Relaxed structures from a DFT study of interstitial Be at the perfect 60° dislocation in Si (Fd-3m)

They can include metastable forms and reference structures, such as a clean host or a free molecule. Learned potentials proposed many of the starting structures, and made any amorphous part.

The defect in the dipole's cell (BeSi576, charge +1), relaxed in r2SCAN:
577
Lattice="18.2425 -18.9558 -1.0481 21.6862 18.9558 0.6063 0 0 15.3992" pbc="T T T"
Si 23.848 -0.405 -0.164
Si 17.623 -2.761 -0.059
Si 25.992 0.461 -0.112
Si 19.823 -16.201 0.006
Si 22.108 -15.402 0.02
Si 15.472 -3.599 0.006
Si 22.1 -3.56 -0.024
Si 24.31 -2.743 0.003
Si 15.469 -15.435 0.054
Si 15.632 -13.084 0.128
Si 22.274 -13.033 0.071
Si 17.839 -12.253 0.084
Si 24.547 -12.269 0.113
Si 17.888 -9.893 0.104
Si 24.593 -9.874 0.112
Si 20.099 -9.087 0.082
Si 13.496 -6.838 0.142
Si 20.046 -6.722 0.052
Si 26.84 -6.647 0.132
Si 15.638 -5.953 0.084
Si 22.258 -5.926 0.055
Si 11.298 -3.179 0.14
Si 13.535 -9.157 0.169
Si 26.849 -9.072 0.174
Si 29.091 -5.753 0.202
Si 29.083 -3.298 0.172
Si 11.336 -9.894 0.336
Si 10.893 -0.93 0.33
Si 31.523 -2.627 0.361
Si 32.179 -0.309 0.448
Si 9.127 -6.146 0.475
Si 38.803 -0.426 0.511
Si 34.476 0.399 0.497
Si 6.913 -6.791 0.597
Si 9.144 -3.86 0.587
Si 34.932 2.73 0.713
Si 4.994 -2.746 0.753
Si 30.783 3.821 0.899
Si 33.018 6.755 0.872
Si 5.438 -0.41 0.966
Si 7.711 0.312 1.036
Si 1.15 0.411 0.971
Si 30.802 6.109 1
Si 8.4 2.622 1.134
Si 28.598 9.858 1.128
Si 28.665 3.023 1.291
Si 10.841 3.293 1.344
Si 10.84 5.747 1.3
Si 26.464 6.756 1.279
Si 13.085 9.065 1.321
Si 26.411 9.089 1.276
Si 24.304 13.064 1.342
Si 29.109 0.753 1.372
Si 17.674 5.914 1.436
Si 24.299 5.929 1.389
Si 13.092 6.639 1.364
Si 19.886 6.709 1.431
Si 19.835 9.073 1.4
Si 15.341 9.867 1.377
Si 22.047 9.876 1.372
Si 22.097 12.236 1.393
Si 15.388 12.262 1.375
Si 17.664 13.022 1.413
Si 24.462 15.416 1.417
Si 15.62 2.727 1.5
Si 22.309 2.743 1.542
Si 17.829 3.548 1.519
Si 24.46 3.579 1.481
Si 17.832 15.39 1.463
Si 20.119 16.187 1.473
Si 13.973 -0.455 1.677
Si 20.536 -0.414 1.733
Si 16.112 0.39 1.668
Si 22.716 0.401 1.743
Si 18.751 -15.403 1.939
Si 18.75 -3.568 1.884
Si 14.374 -2.806 1.925
Si 20.936 -2.762 1.877
Si 27.153 -0.313 1.869
Si 16.513 -16.24 1.959
Si 18.926 -13.042 1.999
Si 21.165 -12.24 1.996
Si 21.216 -9.873 2.007
Si 16.795 -9.099 2.034
Si 23.454 -9.084 2.027
Si 16.736 -6.745 2.01
Si 23.413 -6.706 1.992
Si 18.92 -5.929 1.969
Si 25.647 -5.893 2.035
Si 12.361 -3.909 2.046
Si 25.531 -3.512 1.963
Si 27.765 -2.625 2.04
Si 14.578 -12.263 2.062
Si 14.611 -9.926 2.092
Si 27.973 -9.918 2.118
Si 30.227 -6.616 2.148
Si 12.434 -6.192 2.118
Si 32.517 -5.875 2.248
Si 10.235 -9.169 2.298
Si 32.638 -3.487 2.289
Si 34.986 -2.76 2.348
Si 10.229 -6.868 2.362
Si 35.487 -0.428 2.424
Si 37.762 0.379 2.445
Si 31.239 0.687 2.361
Si 5.866 -5.967 2.543
Si 8.127 -2.952 2.545
Si 5.941 -3.641 2.647
Si 33.966 3.613 2.666
Si 10.846 -0.897 2.775
Si 31.766 2.937 2.766
Si 34.06 5.942 2.77
Si 2.195 -0.398 2.896
Si 4.481 0.406 2.934
Si 8.568 -0.669 2.957
Si 4.955 2.744 2.993
Si 29.712 6.822 2.966
Si 29.695 9.124 3.029
Si 7.3 3.467 3.06
Si 7.42 5.859 3.095
Si 27.553 6.013 3.208
Si 9.708 6.602 3.201
Si 11.961 9.906 3.229
Si 25.319 9.908 3.197
Si 25.351 12.241 3.244
Si 12.147 2.627 3.324
Si 27.652 3.684 3.302
Si 14.283 5.88 3.31
Si 16.518 6.694 3.347
Si 23.193 6.725 3.312
Si 16.479 9.075 3.311
Si 23.138 9.078 3.288
Si 18.719 9.86 3.324
Si 18.772 12.229 3.335
Si 21.013 13.028 3.327
Si 25.552 2.784 3.426
Si 14.394 3.497 3.388
Si 21.175 3.555 3.447
Si 21.007 5.915 3.36
Si 21.193 15.389 3.388
Si 23.436 16.22 3.367
Si 12.688 0.308 3.504
Si 18.99 2.748 3.465
Si 17.22 -0.421 3.635
Si 19.385 0.401 3.631
Si 23.885 -0.402 3.711
Si 22.1 -3.559 3.825
Si 17.632 -2.765 3.798
Si 26.038 0.472 3.753
Si 19.82 -16.199 3.855
Si 15.471 -15.434 3.898
Si 22.102 -15.395 3.868
Si 22.271 -13.029 3.919
Si 17.841 -12.254 3.933
Si 20.099 -9.087 3.93
Si 20.046 -6.722 3.9
Si 15.64 -5.956 3.94
Si 22.258 -5.926 3.904
Si 15.484 -3.601 3.851
Si 11.22 -2.997 3.853
Si 24.313 -2.746 3.855
Si 15.632 -13.08 3.969
Si 24.544 -12.266 3.961
Si 17.888 -9.893 3.953
Si 24.591 -9.873 3.961
Si 13.544 -9.184 4.049
Si 26.848 -9.075 4.023
Si 13.511 -6.873 4.046
Si 26.837 -6.651 3.982
Si 29.09 -5.763 4.048
Si 29.078 -3.315 4.008
Si 11.338 -9.907 4.192
Si 31.514 -2.648 4.207
Si 9.137 -6.098 4.313
Si 32.126 -0.328 4.263
Si 34.442 0.401 4.344
Si 6.923 -6.758 4.439
Si 9.137 -3.799 4.412
Si 38.804 -0.431 4.359
Si 5.019 -2.747 4.617
Si 34.933 2.731 4.559
Si 33.016 6.741 4.728
Si 1.133 0.415 4.812
Si 30.803 3.786 4.759
Si 5.538 -0.422 4.856
Si 30.801 6.082 4.854
Si 7.881 0.292 4.974
Si 8.433 2.628 4.994
Si 28.599 9.889 4.973
Si 26.428 6.842 5.096
Si 26.396 9.155 5.107
Si 10.856 3.301 5.203
Si 10.847 5.752 5.154
Si 24.293 5.941 5.236
Si 13.097 6.64 5.216
Si 13.087 9.065 5.173
Si 19.835 9.073 5.25
Si 15.343 9.864 5.229
Si 22.048 9.877 5.22
Si 22.099 12.238 5.243
Si 15.391 12.257 5.228
Si 24.311 13.058 5.192
Si 15.608 2.728 5.346
Si 28.716 2.964 5.27
Si 24.445 3.588 5.331
Si 17.67 5.912 5.286
Si 19.884 6.707 5.28
Si 17.666 13.017 5.263
Si 17.837 15.383 5.313
Si 24.478 15.414 5.274
Si 20.119 16.183 5.321
Si 22.296 2.752 5.388
Si 17.824 3.543 5.368
Si 13.841 -0.499 5.499
Si 16.008 0.379 5.502
Si 20.535 -0.414 5.575
Si 22.695 0.408 5.576
Si 18.755 -3.571 5.738
Si 20.938 -2.761 5.729
Si 27.231 -0.327 5.714
Si 16.514 -16.235 5.808
Si 18.754 -15.404 5.791
Si 21.166 -12.241 5.848
Si 23.414 -6.705 5.843
Si 18.928 -5.93 5.821
Si 12.289 -3.738 5.808
Si 25.535 -3.51 5.812
Si 14.376 -2.808 5.762
Si 18.927 -13.043 5.85
Si 14.595 -12.276 5.917
Si 21.216 -9.872 5.858
Si 16.801 -9.096 5.885
Si 23.454 -9.085 5.878
Si 16.744 -6.741 5.862
Si 12.387 -6.062 5.934
Si 25.648 -5.891 5.886
Si 27.782 -2.641 5.884
Si 14.629 -9.95 5.952
Si 27.974 -9.914 5.968
Si 30.228 -6.611 6
Si 10.24 -9.145 6.138
Si 32.519 -5.874 6.1
Si 32.644 -3.487 6.138
Si 10.221 -6.843 6.201
Si 34.992 -2.76 6.194
Si 31.375 0.651 6.237
Si 35.491 -0.427 6.261
Si 37.769 0.381 6.29
Si 5.882 -5.956 6.399
Si 8.189 -2.948 6.419
Si 29.09 0.882 6.385
Si 5.986 -3.627 6.511
Si 34.002 3.622 6.525
Si 31.815 2.936 6.623
Si 34.074 5.948 6.623
Si 2.171 -0.398 6.724
Si 4.439 0.416 6.743
Si 4.951 2.748 6.835
Si 29.708 6.851 6.8
Si 8.771 -0.723 6.914
Si 7.298 3.481 6.901
Si 7.418 5.868 6.941
Si 29.701 9.15 6.867
Si 27.502 6.17 7.026
Si 27.573 3.888 7.071
Si 9.707 6.608 7.051
Si 23.139 9.087 7.139
Si 11.962 9.91 7.08
Si 25.322 9.917 7.059
Si 25.362 12.251 7.101
Si 12.151 2.597 7.184
Si 14.392 3.488 7.242
Si 14.281 5.874 7.163
Si 21.008 5.917 7.211
Si 16.516 6.691 7.199
Si 23.193 6.733 7.161
Si 16.478 9.072 7.163
Si 18.718 9.858 7.175
Si 18.77 12.226 7.187
Si 21.011 13.025 7.177
Si 21.185 15.386 7.237
Si 23.424 16.217 7.21
Si 18.988 2.75 7.315
Si 25.559 2.793 7.256
Si 21.173 3.557 7.299
Si 12.754 0.284 7.428
Si 17.21 -0.417 7.453
Si 23.823 -0.399 7.536
Si 19.385 0.402 7.466
Si 25.964 0.448 7.545
Si 17.623 -2.759 7.642
Si 19.825 -16.203 7.708
Si 22.109 -15.402 7.721
Si 15.473 -3.596 7.706
Si 22.103 -3.557 7.675
Si 24.313 -2.736 7.701
Si 15.486 -15.434 7.757
Si 15.639 -13.082 7.829
Si 22.274 -13.033 7.771
Si 17.844 -12.251 7.785
Si 24.548 -12.268 7.814
Si 17.89 -9.89 7.805
Si 24.594 -9.873 7.813
Si 20.101 -9.085 7.782
Si 13.499 -6.832 7.841
Si 20.048 -6.721 7.753
Si 26.842 -6.644 7.833
Si 15.641 -5.948 7.784
Si 22.259 -5.923 7.755
Si 11.299 -3.175 7.84
Si 13.542 -9.149 7.869
Si 26.85 -9.07 7.875
Si 29.095 -5.751 7.901
Si 29.095 -3.296 7.863
Si 11.342 -9.879 8.035
Si 10.893 -0.927 8.03
Si 31.542 -2.629 8.057
Si 9.129 -6.139 8.175
Si 38.807 -0.428 8.216
Si 32.24 -0.323 8.151
Si 34.514 0.394 8.215
Si 6.914 -6.779 8.296
Si 9.145 -3.855 8.287
Si 34.956 2.729 8.416
Si 4.994 -2.747 8.453
Si 30.802 3.849 8.574
Si 33.028 6.772 8.568
Si 5.436 -0.411 8.665
Si 7.71 0.312 8.736
Si 1.153 0.408 8.672
Si 30.812 6.133 8.686
Si 29.058 0.921 8.827
Si 8.4 2.622 8.833
Si 28.595 9.873 8.826
Si 28.641 3.172 8.971
Si 10.841 3.293 9.044
Si 10.84 5.747 9
Si 26.42 6.847 8.984
Si 13.086 9.066 9.024
Si 26.39 9.156 8.981
Si 24.306 13.06 9.043
Si 17.674 5.916 9.136
Si 24.288 5.942 9.086
Si 13.093 6.639 9.065
Si 19.887 6.71 9.131
Si 19.836 9.074 9.101
Si 15.343 9.866 9.081
Si 22.048 9.878 9.072
Si 22.097 12.237 9.093
Si 15.39 12.261 9.083
Si 17.666 13.02 9.116
Si 24.462 15.413 9.117
Si 15.62 2.729 9.2
Si 22.299 2.751 9.239
Si 17.828 3.55 9.22
Si 24.448 3.59 9.167
Si 17.835 15.388 9.168
Si 20.122 16.186 9.175
Si 13.973 -0.453 9.378
Si 20.531 -0.41 9.436
Si 16.111 0.392 9.371
Si 22.706 0.41 9.442
Si 27.205 -0.274 9.496
Si 18.756 -15.401 9.642
Si 18.753 -3.566 9.584
Si 14.375 -2.803 9.625
Si 20.938 -2.758 9.577
Si 16.519 -16.238 9.666
Si 18.929 -13.039 9.7
Si 21.168 -12.237 9.696
Si 21.22 -9.868 9.707
Si 16.796 -9.097 9.734
Si 23.458 -9.076 9.727
Si 16.737 -6.743 9.711
Si 23.421 -6.695 9.692
Si 18.922 -5.927 9.669
Si 25.656 -5.875 9.734
Si 12.363 -3.905 9.745
Si 25.548 -3.487 9.658
Si 27.79 -2.593 9.728
Si 14.578 -12.262 9.76
Si 14.612 -9.925 9.791
Si 27.974 -9.916 9.818
Si 12.437 -6.186 9.818
Si 30.226 -6.608 9.852
Si 10.239 -9.157 9.996
Si 32.516 -5.867 9.956
Si 32.636 -3.476 9.998
Si 31.171 0.708 9.97
Si 10.231 -6.859 10.062
Si 34.988 -2.758 10.05
Si 35.504 -0.429 10.141
Si 5.866 -5.966 10.247
Si 8.127 -2.951 10.246
Si 37.772 0.379 10.154
Si 5.941 -3.639 10.348
Si 31.765 2.938 10.437
Si 33.967 3.612 10.354
Si 10.845 -0.896 10.475
Si 34.06 5.942 10.463
Si 2.196 -0.401 10.598
Si 4.482 0.405 10.635
Si 8.568 -0.668 10.657
Si 4.955 2.743 10.694
Si 29.716 6.845 10.653
Si 29.7 9.143 10.723
Si 7.3 3.467 10.761
Si 7.42 5.859 10.795
Si 27.613 3.816 10.947
Si 27.53 6.116 10.887
Si 9.709 6.603 10.902
Si 11.961 9.911 10.93
Si 25.314 9.922 10.921
Si 12.147 2.627 11.025
Si 14.284 5.88 11.011
Si 16.519 6.694 11.049
Si 23.19 6.728 11.015
Si 16.48 9.074 11.014
Si 23.136 9.082 10.991
Si 18.72 9.859 11.027
Si 18.774 12.228 11.038
Si 25.348 12.251 10.957
Si 21.015 13.027 11.029
Si 25.555 2.821 11.109
Si 14.394 3.497 11.089
Si 21.174 3.558 11.149
Si 21.005 5.917 11.063
Si 21.193 15.388 11.09
Si 23.438 16.216 11.07
Si 12.687 0.308 11.206
Si 18.99 2.749 11.167
Si 17.221 -0.421 11.337
Si 19.387 0.402 11.335
Si 23.909 -0.381 11.394
Si 26.071 0.51 11.403
Si 22.11 -3.548 11.523
Si 17.632 -2.765 11.498
Si 19.823 -16.198 11.557
Si 15.465 -15.429 11.598
Si 22.104 -15.394 11.569
Si 22.272 -13.027 11.62
Si 17.841 -12.251 11.633
Si 20.102 -9.082 11.63
Si 20.051 -6.716 11.599
Si 15.64 -5.956 11.64
Si 22.264 -5.917 11.602
Si 15.484 -3.601 11.551
Si 11.22 -2.997 11.554
Si 24.326 -2.729 11.551
Si 15.631 -13.076 11.668
Si 24.545 -12.263 11.66
Si 17.89 -9.89 11.653
Si 24.593 -9.87 11.66
Si 13.543 -9.184 11.748
Si 26.849 -9.069 11.722
Si 13.512 -6.873 11.746
Si 26.84 -6.643 11.68
Si 29.086 -5.745 11.749
Si 29.078 -3.288 11.71
Si 11.338 -9.907 11.889
Si 31.498 -2.611 11.904
Si 32.069 -0.266 11.932
Si 9.137 -6.098 12.014
Si 34.422 0.415 12.037
Si 6.924 -6.761 12.142
Si 9.136 -3.799 12.113
Si 38.809 -0.431 12.066
Si 5.019 -2.748 12.32
Si 34.925 2.736 12.255
Si 29.197 0.653 12.416
Si 30.798 3.802 12.42
Si 33.016 6.742 12.421
Si 1.136 0.416 12.515
Si 30.799 6.094 12.54
Si 5.539 -0.423 12.557
Si 7.882 0.291 12.675
Si 8.434 2.628 12.694
Si 28.602 9.886 12.676
Si 28.703 2.94 12.786
Si 26.436 6.834 12.827
Si 26.401 9.149 12.828
Si 10.856 3.301 12.903
Si 10.847 5.752 12.854
Si 24.295 5.943 12.937
Si 13.096 6.641 12.916
Si 13.087 9.067 12.873
Si 15.342 9.866 12.93
Si 22.049 9.876 12.925
Si 22.099 12.237 12.946
Si 15.39 12.26 12.931
Si 24.311 13.058 12.905
Si 15.608 2.727 13.047
Si 24.447 3.59 13.03
Si 17.671 5.91 12.988
Si 19.885 6.706 12.985
Si 19.835 9.072 12.953
Si 17.665 13.018 12.965
Si 17.835 15.384 13.016
Si 24.478 15.414 12.981
Si 20.119 16.184 13.023
Si 22.3 2.752 13.088
Si 17.825 3.541 13.07
Si 13.84 -0.502 13.199
Si 16.007 0.378 13.203
Si 20.552 -0.412 13.273
Si 22.719 0.411 13.273
Si 18.757 -3.57 13.436
Si 20.941 -2.76 13.427
Si 27.243 -0.294 13.426
Si 16.507 -16.234 13.508
Si 18.749 -15.403 13.491
Si 18.925 -13.042 13.549
Si 21.165 -12.24 13.547
Si 23.417 -6.7 13.542
Si 18.928 -5.93 13.52
Si 12.287 -3.742 13.508
Si 25.538 -3.5 13.514
Si 14.374 -2.811 13.462
Si 14.583 -12.283 13.616
Si 21.217 -9.87 13.557
Si 16.797 -9.099 13.585
Si 23.456 -9.081 13.577
Si 16.744 -6.743 13.561
Si 12.384 -6.068 13.634
Si 25.652 -5.884 13.584
Si 27.782 -2.623 13.596
Si 14.624 -9.956 13.651
Si 27.974 -9.912 13.666
Si 30.225 -6.604 13.697
Si 10.237 -9.156 13.837
Si 32.514 -5.859 13.795
Si 32.633 -3.465 13.832
Si 10.219 -6.852 13.901
Si 34.985 -2.752 13.892
Si 31.24 0.697 13.935
Si 35.475 -0.419 13.952
Si 37.758 0.382 13.988
Si 5.883 -5.96 14.102
Si 8.189 -2.95 14.12
Si 5.986 -3.63 14.212
Si 33.967 3.609 14.217
Si 31.758 2.956 14.319
Si 34.06 5.937 14.32
Si 2.173 -0.396 14.427
Si 4.441 0.417 14.444
Si 4.952 2.749 14.535
Si 29.714 6.829 14.502
Si 8.771 -0.725 14.615
Be 29.057 0.655 14.604
Si 7.299 3.482 14.6
Si 7.419 5.869 14.64
Si 29.697 9.132 14.568
Si 27.636 3.726 14.743
Si 27.543 6.044 14.708
Si 9.708 6.61 14.749
Si 23.143 9.081 14.842
Si 11.961 9.915 14.778
Si 25.329 9.903 14.777
Si 25.365 12.241 14.811
Si 12.15 2.596 14.883
Si 14.391 3.487 14.942
Si 14.28 5.873 14.862
Si 21.012 5.914 14.914
Si 16.515 6.689 14.899
Si 23.198 6.728 14.867
Si 16.478 9.07 14.862
Si 18.717 9.857 14.876
Si 18.77 12.226 14.887
Si 21.01 13.025 14.878
Si 21.185 15.385 14.937
Si 23.422 16.221 14.911
Si 18.993 2.747 15.016
Si 25.555 2.787 14.959
Si 21.179 3.554 15.002
Si 12.752 0.281 15.127
Si 17.215 -0.418 15.151
Si 19.392 0.399 15.163
